| Crystal | Case | Method | Remark | Smallest bonded Si–O distance [Å] | Longest Si-O bond distance [Å] | Interatomic distance of the Si-O bond (substrate to adsorbate) [Å] |
|---|---|---|---|---|---|---|
| dried non-crystalline SiO$_2$ with strained, surface-exposed Si and free OH at an areal density of 1.4 nm⁻² | surface Si atom (bonded to 4 O, and to O of the adsorbate; 1.5 Å below the adsorbate-free surface's top heavy atom) beside intact adsorbed SiMe3(OMe), surface concentration Γ = 0.69 nm⁻² | r2SCAN+rVV10 | one small patch, and a learned potential made the glass; the surface is metastable, as it has a lower form | 1.70 | 1.74 | 1.81 |